Computed values

compound, symmetry, method, result
AgPt2Se3(0001) surface, P-3m1, r²SCAN+rVV10, ionization energy 5.12 eV
Ca4ScGa2AlO10, P2_1/c, PBEsol, V/N 12.2 Å³ per atom
NaFe4As2, P4_2/mnm, r2SCAN, formation energy from the elements -0.12 eV/atom
TlGaO2(OH)2, P21/m, HSE06+D3, theoretical smallest valence-to-conduction band separation at the same k-point 2.68 eV; theoretical energy gap including spin-orbit interaction 2.67 eV; D_calc 7.33 g/cm³; E_hull (compound itself excluded from the hull) 40 meV per atom